Computed values

Calculations on the gas-phase reaction GaMe2(hfac) → GaMe2 + hfac (hfac: hexafluoroacetylacetonato) with ωB97M(2)//PBE0-D3(BJ) (remark: not checked against measurements) yield a bond dissociation energy at 298 K (as an enthalpy) of 482.8 kJ/mol.